Task: estimate the r²SCAN+rVV10 result for one Ne atom in Si30C10O55H30 supercell representing OSG (SiCOH) with 1 terminal methyl per 3 Si (lowest-energy solute site in one amorphous cell, centred 2.41 Å from the nearest atom of the solute-free host, minimum solute–host separation r(Ne–H) = 2.53 Å) (remark: not checked against measurements; the glass is a bond-switching model).
Answer: gas insertion energy E_ins (w.r.t. the free gas, negative for binding) -0.15 eV and solution-energy zero-point correction ΔE_ZPE 0.01 eV

Task: estimate the TASK result for an O vacancy near the interface of amorphous HfO2 on monolayer WS2 (4.2 Å into the amorphous HfO2 from interface 1, at a site bonded to 3 Hf) (remark: one site in one model; one charge is only metastable; the same calculation in HSE06 missed its lab check).
Answer: E(+1/0) − Ev, 1L-WS2 2.45 eV

Q: What does transition-state theory on r²SCAN+rVV10 give for the reaction Ru(dmbd)(CO)3 → Ru(dmbd)(CO)2* + CO* (Ru(dmbd)(CO)3 = tricarbonyl(2,3-dimethylbutadiene)ruthenium) at a full inhibitor layer of butylphosphonic acid (bound by BuPO3H2 → PC4H10O3* + ½ H2; 5.6 per nm²), less one molecule per cell, on clean (100)-oriented TiN surface (surface cell area 1.78 nm², p = 10 Pa) (remark: not checked against measurements; from a constrained structure, not a true saddle; its electronic state is in doubt; with estimated vibrations)?
A: The Arrhenius activation energy of the surface reaction starting from the adsorbed state at 250 °C is 4.45 eV, the log10(ν / s⁻¹) of the reaction out of the adsorbed state at 250 °C is 11.8 and the base-10 logarithm of the unimolecular rate constant from the adsorbed state in s⁻¹ at 250 °C is -31.1.

Q: What does HSE06 on r²SCAN geometries give for a Ga atom (bonded to 5 O; 3.48 Å from the defect) at an O vacancy holding one H (charge +1; as H on metal; the missing O was bonded to 2 In and 2 Ga; nearest metals In at 2.2 Å, Ga at 2.4 Å, Ga at 2.4 Å, In at 2.8 Å and Ga at 3.4 Å) in amorphous InGaO_x (In/Ga = 1/1) (remark: such values missed their lab check; a learned potential made the glass)?
A: The ⁷¹Ga quadrupolar coupling constant C_Q is 29.0 MHz.

Task: estimate the PBE0-D3(BJ)//ωB97X-D3(BJ) result for the gas-phase ion-pair formation e⁻ + Ti(O)H2 → TiH2⁺ (rearranged) + O⁻ + e⁻ (remark: not checked against measurements).
Answer: thermochemical onset at 0 K 12.20 eV

Q: What does transition-state theory on optB88-vdW//r²SCAN+rVV10 give for HfCl4 adsorbed on a full inhibitor layer of acetic acid (bound by AcOH + OH* → C2H3O2* + H2O; 3.4 per nm²) on amorphous SiO2 with 4.1 OH per nm² (1.45 nm² cell, gas at 10 Pa) (remark: not checked against measurements; one patch of a glass that a learned potential made; the slab has a lower form; with estimated vibrations)?
A: The log10 of the equilibrium fractional coverage by the intact molecule at 250 °C, ignoring reactions is -0.7.

Q: What does ωB97M-V//ωB97X-D3(BJ) give for the gas-phase dissociative ionization e⁻ + Hf(OtBu)4 → Hf(OtBu)3⁺ + OtBu + 2 e⁻ (remark: not checked against measurements)?
A: The thermochemical onset at 0 K is 10.89 eV.

Task: estimate the ωB97X-D3(BJ) result for the gas-phase ligand exchange MoO2F2 + BH3 → MoH(O)2F + BH2F.
Answer: first reactant's reacting Mo–F bond length 1.84 angstrom, Mayer bond order (MBO) of the reactive Mo–F bond in the first reactant 0.82, Hirshfeld atomic charge on molybdenum in reactant 1 1.10 e, bond distance d(B–H) (reactant 2, reacting bond) 1.20 angstrom, Mayer bond order of the reacting B-H bond in the second reactant 0.98 and net atomic charge of B in the second reactant from Hirshfeld analysis 0.18 e

Task: estimate the optB88-vdW//rev-vdW-DF2 result for the reaction C2H4* → 2 CH2* on Sc/Si-terminated ScSi(010) (axes c < a < b) (remark: not checked against measurements; the program warned about an electronic state).
Answer: energy of reaction with all species adsorbed separately 0.86 eV

Q: What does transition-state theory on rev-vdW-DF2//r²SCAN+rVV10 give for the reaction MoCl5 → MoCl4* + Cl* at a full inhibitor layer of acetylacetone (enol) (bound by Hacac → C5H7O2* + H*; 2.6 per nm²), less one molecule per cell, on bare C54-TiSi2(001) (1.57 nm² cell, gas at 10 Pa) (remark: not checked against measurements; from a constrained structure, not a true saddle; other bonds change too; the inhibitors move aside, over an unknown barrier; the slab has a lower form; with estimated vibrations)?
A: The lg(k_rev/s⁻¹), T = 400 °C is 6.9.

Q: What does optB86b-vdW on r²SCAN geometries give for Pt diffusion by exchange with a vacancy in MoSi2 (I4/mmm) (substitutional on the Si site, paired with V_Si) (remark: not checked against measurements; may not be converged with the cell's size)?
A: The vacancy–solute binding energy, positive for attraction is 0.28 eV.

Q: What does CCSD(T)//PBE0-D3(BJ) give for the gas-phase reaction Si(NMe2)3(OEt) → SiH(NMe2)3 + MeCHO (remark: not checked against measurements)?
A: The reaction enthalpy ΔHr at T = 298 K is 184.7 kJ/mol.

Q: What does transition-state theory on ωB97M-V//r²SCAN+rVV10 give for tricarbonyl(trimethylenemethane)ruthenium adsorbed on a full inhibitor layer of butanoic acid (bound by nPrCOOH + NH2* → C4H7O2* + NH3; 4.3 per nm²) on amorphous Si3N4 surface with 4.3 NH2 nm⁻² and 4.3 NH nm⁻² (slab cell with a surface area of 1.16 nm²) (remark: not checked against measurements; one patch of a glass that a learned potential made; the slab has a lower form; with estimated vibrations)?
A: The log10 of the molecular desorption rate constant in s⁻¹ at 150 °C is 11.5 and the log10 of the molecular desorption rate constant in s⁻¹ at 250 °C is 12.7.

Task: estimate the r²SCAN+rVV10 result for one He atom in a-Al3O3N (at one cell's limiting aperture, a ring window of 4 Al, 1 N and 3 O atoms, centered 0.97 Å from the closest atom of the undeformed glass, nearest contact He–O 1.87 Å) (remark: a learned potential made the glass; bonds of the glass change).
Answer: length of the diffusive jump over the energy barrier 3.6 angstrom, net displacement of the most displaced host atom in the barrier-crossing event 0.2 angstrom, hopping barrier for that one jump from its shallower minimum, using coarser settings 0.91 eV and hopping barrier for that one jump from its deeper minimum, using coarser settings 1.63 eV

Q: What does RPBE + defect scattering theory give for Al-site Co in Al3Zr (I4/mmm) (D0_23-ordered, aluminum site at Wyckoff 4c) (remark: not checked against measurements; the functionals differ widely)?
A: The orientationally averaged specific residual resistivity (dilute limit) is 33.3 μΩ cm per at.%.

Task: estimate the r2SCAN result for wurtzite-structure GaN with 33.3% of its cation sites occupied by Y ((0001) thin film, in-plane biaxial strain -2%, one Ga32Y16N48 quasirandom supercell, homogeneous ferroelectric switching along the path through the planar h-BN-like configuration) (remark: not checked against measurements).
Answer: ferroelectric switching barrier 389.9 meV per formula unit and energy difference between the reversed and initial states at fixed dopant positions 2.0 meV per formula unit

Q: What does ωB97X-D3(BJ) give for gaseous GaMeCl2⁻ (doublet, anion of: dichloro(methyl)gallium)?
A: The zero-point vibrational energy is 1.018 eV, the ω_min (harmonic) is 101 cm^-1 and the maximum harmonic vibrational wavenumber is 3134 cm^-1.

Q: What does PBEsol on HSE06 geometries give for the mean line of the regular O atoms inside the amorphous HfO2 in a stack of HfO2/SiO2/Si0.75Ge0.25(001) (channel strained to Si) (remark: one small model of the interface; the alloy is an ordered stand-in)?
A: The standard deviation of the initial-state O 1s core-level shift across atoms is 0.23 eV.

Q: What does r2SCAN give for a Mo vacancy in a stack of amorphous Al2O3 between Mo(110) electrodes with 6.2 more O per nm² (interface 1, electrode-side interfacial plane, coordination 6 Mo + 3 O, 8.9×10^13 cm^-2) (remark: one site in one model; only its sign was checked against measurements)?
A: The electron injection barrier shift (positive = EWF increase) is 0.22 eV.

Q: What does PBEsol + non-self-consistent spin-orbit coupling on rescaled r²SCAN geometries give for a free-standing (100) slab, 0.96 nm thick, of Ir (Fm-3m) (5-atomic-layer-thick film)?
A: The density of states at the Fermi level is 0.947 states/(eV atom).

Task: estimate the r²SCAN-D4//ωB97X-D3(BJ) result for the BF + I channel of gas-phase BFI dissociation (remark: not checked against measurements).
Answer: bond dissociation energy (BDE) at 0 K 1.74 eV

Task: estimate the optB88-vdW//rev-vdW-DF2 result for CH2CCCHCHCHCO(ads) on Rh(211) (remark: the same calculation in rev-vdW-DF2 missed its lab check).
Answer: formation energy w.r.t. CH4(g) + H2O(g) + H2(g) 6.55 eV

Task: estimate the r²SCAN+rVV10 result for the band of the Mo-Cl stretch of Cl bonded to Mo (mixed with the motion of the slab's own bonds; one mode per cell) at the reacting site after the step Si-H* + MoCl5 → Si-MoCl4* + HCl on Si(100)-(2×1), with one H on each dimer atom (1.2 nm² cell) (remark: the product may have lower forms; less sure, as it couples to atoms that were held).
Answer: relative contribution of the named vibration to the band 38 %

Task: estimate the r2SCAN result for an In atom (neighbours O at 2.12, 2.13, 2.15, 2.21 and 2.24 Å; nearest metal Ga at 3.05 Å; 2.33 Å from the defect) at an O vacancy (charge +1; the missing O was bonded to 2 In and 2 Ga; nearest metals Ga at 1.9 Å, In at 2.3 Å, Ga at 2.5 Å, In at 2.8 Å and In at 3.6 Å) in amorphous In-Ga-Zn oxide (In:Ga:Zn = 2:3:1) (remark: a learned potential made the glass; it may ionize in a larger cell; this form is never the stable one in HSE06).
Answer: spin-up minus spin-down s-electron count in the atomic PAW sphere 0.011 electrons, p-orbital spin population in the atom's PAW sphere 0.008 electrons and spin-up minus spin-down d occupation in the atom's PAW sphere 0.005 electrons

Task: estimate the rev-vdW-DF2//r²SCAN+rVV10 result for aluminum (111) surface, bare before adsorption, with 1.2 × 10¹⁴ H atoms/cm² adsorbed (A = 0.83 nm² per surface cell) (remark: r2SCAN+rVV10 missed its lab check on level shifts).
Answer: electronic work function 4.21 eV and change in work function from the unmodified surface -0.03 eV

Q: What does PBEsol on HSE06 geometries give for Al-site As in wurtzite AlN (P63mc) (charge -1, spin 1/2, about Cs symmetry, nucleus: Al with 4 N at 1.82 to 1.91 Å, 3.43 Å from the atom with the most spin) (remark: this charge is never the stable one; the isotropic part lacks core polarization)?
A: The ²⁷Al isotropic hyperfine coupling constant is -4.42 MHz and the b(²⁷Al) = (A∥ − A_iso)/2 is 1.22 MHz.

Task: estimate the r²SCAN-D4//ωB97X-D3(BJ) result for the gas-phase dissociative ionization e⁻ + MoCl2(PMe3)2 → MoCl(PMe3)2⁺ + Cl + 2 e⁻ (remark: not checked against measurements; a ground state's spin is unsure).
Answer: thermochemical onset at 0 K 9.69 eV

Q: What does B3LYP-D4/C-PCM give for the transition state in the aqueous cleavage of the Si-H bond of Si(OSiH3)3-H (a cluster model of silicon's native oxide) by HCl (3 further explicit waters, etchant at 1 mol/L, its parts already together, direct path with no adduct; at this point: Si-Cl forms, Si-H breaks and 2 H transfers)?
A: The r(Si–H_leaving) is 1.686 angstrom, the imaginary frequency magnitude is 633 cm^-1, the d(Si–Cl) of the forming bond is 2.290 angstrom and the forming bond–leaving group bond angle is 175 deg.

Q: What does rev-vdW-DF2 give for the band of the Ga-O stretch of OH bonded to Ga (mixed with the antisymmetric Ga-N stretch of NH bonded to three Ga; skeletal bend at NH bonded to three Ga; 6 modes per cell) on GaN(10-10) passivated with one OH group on every outermost Ga and one H atom on every outermost N (A_cell = 1.0 nm²)?
A: The intensity-weighted band center in the harmonic approximation is 616 cm^-1.

Q: What does PBE0-D3(BJ)//ωB97X-D3(BJ) give for gaseous Mo(NtBu)Cl2 (name: (tert-butylimido)dichloromolybdenum) (remark: the singlet is spin-contaminated, so the true gap is probably about twice this)?
A: The singlet–triplet electronic energy gap (ES − ET) is 0.29 eV.

Task: estimate the PBE0-D3(BJ)/SMD//B3LYP-D4 result for Si–Cl bond cleavage in SiH3-Cl by F⁻ in aqueous solution (with 3 extra explicit water molecules and 1 M etchant, via an associative route) (remark: this method missed its lab check; rough, as its top isn't a saddle).
Answer: free energy of activation ΔG_act (25 °C, max. rise from reactants or any prior minimum) 31.0 kJ/mol and log10(k_Eyring/s⁻¹) per bond at 25 °C with 1 mol/L etchant 7.4

Q: What does r²SCAN ΔSCF on r²SCAN+rVV10 geometries give for a C atom (bonded to 3 H and C; one of 2 alike) of intact adsorbed 3-hexyne on Ru(0001), with a full layer of H in fcc hollows (coverage 0.99 per nm²) (remark: its lab check passed, but had no case like this; at best metastable, as a reacted form is lower; a bond of the surface opens)?
A: The C 1s core-level binding energy (CLBE, Fermi-level reference, aligned to one measured peak) is 284.60 eV.